DFT results

Within BEEF-vdW, the (0 0 1) ZrCu2S3 surface in C2/m, no. 12 (19.2 Å film) is found to have an electron affinity of 4.36 eV.

Within HSE, the (1 0 0) Nb3Ge2 surface in P4/mbm, no. 127 (10.2 Å film) (remark: doubtful: it includes the strain energy of another functional's geometry) is found to have a surface energy of 2.34 J/m2.

Within vdW-DF2, Cd substituting for Au in CaAuZn3 in C2/c (1 in 6) (remark: doubtful: it includes the strain energy of another functional's geometry) is found to have a substitution energy of 1.11 eV.

the (0 0 1) TlBeBr3 surface in C2/m, no. 12 (10.8 Å film) was studied in HISS+SOC, where its ionization potential equals 7.65 eV.

Within GGA-PBEsol, ZrAuAgK2S4 in C222, no. 21 is found to have a mean distance from Au to its 4 nearest neighbours of 2.527 Å.

the (1 0 0) MoW4Si10 surface in C2/m, no. 12 (8.3 Å film) was studied in GGA-PBEsol, where its density of states within about 0.2 eV of the Fermi level equals 0.460 states/eV per atom.

Within DFT-LDA, the (110) surface of MgHgTe2 in I-42d (6.8 Å film) (remark: doubtful: it includes the strain energy of another functional's geometry) is found to have a surface energy of 0.34 J/m2.

S substituting for Te (site 2 of 5) in SnGe7Se3Te5 in Pm (1 in 10) was studied in r²SCAN, where its lattice constant a equals 8.844 Å, its lattice constant b equals 4.101 Å, its lattice constant c equals 12.38 Å, its mean distance from the doped site to its 6 nearest neighbours equals 2.987 Å and its change in volume per atom equals -1.484 %.

Within r²SCAN, a sheet of AlOCl is found to have an electron affinity of 3.45 eV.

Within SevenNet-0 (machine-learned potential), a neutral F vacancy defect (Vac(F)) (12-fold site) in β-ThNa2F6 (27-atom cell, from the pure elements) is found to have a formation energy of 5.58 eV.

An Al-for-Sn substitution (Al(Sn)) (next to 3 S and 3 Te) in Sn3Pb4S2Te5 in P1, no. 1 (1 in 6) was studied in HSE (remark: doubtful: it includes the strain energy of another functional's geometry), where its substitution energy equals -0.21 eV.

the (1 1 0) CuIr8 surface in I4/mmm, no. 139 (22.9 Å film) was studied in GGA-PBEsol, where its density of states within about 0.2 eV of the Fermi level equals 1.201 states/eV per atom.